rutile HfO2(100) surface [#136], 12.0-Å-thick slab
functional: LDA
electron affinity: 4.03 eV
observed: HfO2 (phase not stated): electron affinity = 2.5 eV

LaY(11-20) surface [#160], 7.4-Å-thick slab
functional: PBE
mean distance to the nearest neighbour: 3.501 Å
distance between the film's outermost nuclei: 5.676 Å
shortest distance between two atoms: 3.414 Å

HfZrTi4N6 [#12]
functional: LDA
density of states within about 0.4 eV of the Fermi level: 0.386 states/eV per atom

Hf2CSn MAX phase
functional: AM05
remark: doubtful
density of states within about 0.4 eV of the Fermi level: 0.351 states/eV per atom

1T-PtS2, nanosheet, layer count 3
functional: rev-vdW-DF2
ionization potential: 5.75 eV

FeNiB2(010) surface [#38], 8.4-Å-thick slab
functional: BLYP
density of states within about 0.2 eV of the Fermi level: 0.551 states/eV per atom
spin polarisation near the Fermi level: -21.89 %
largest spin moment on one atom: 1.752 μB

SnSSe [#12], nanosheet, 1-layer slab
functional: PBE+D3(BJ)
cleavage energy: 0.33 J/m²

MgIn2Se4 [#166], iron dopant on a magnesium site, 1/4 substitution
functional: rev-vdW-DF2
remark: doubtful
net spin moment of the cell: 4.075 μB

ordered Cs0.25Na0.75 [#123]
functional: PBEsol
density: 1.651 g/cm³
mean distance to the nearest neighbour: 3.814 Å
lattice constant a: 4.576 Å
lattice constant c: 9.698 Å
mean distance from Na to its 8 nearest neighbours: 3.872 Å

ordered Sc0.5Al0.5N(11-20) surface [#156], 10.0-Å-thick slab
functional: PBEsol
electron affinity: 2.10 eV

CoCu2Ti(110) surface [#99], 4.3-Å-thick slab
functional: PBEsol
work function: 4.56 eV

Sc2ZnAl(110) surface [#225], 4.7-Å-thick slab
functional: PET-OMat-S (machine-learned potential)
surface energy: 1.26 J/m²